Computed values

When Sc4CoGa12 in #229 is calculated with DFT-r2SCAN, the absorption cross section per particle volume (C_abs/V) for a small sphere immersed in water, 400 to 700 nm is 11 μm²/μm³ and the absorption cross section per particle volume (C_abs/V) for a small sphere immersed in water, 700 to 1350 nm is 3.9 μm²/μm³.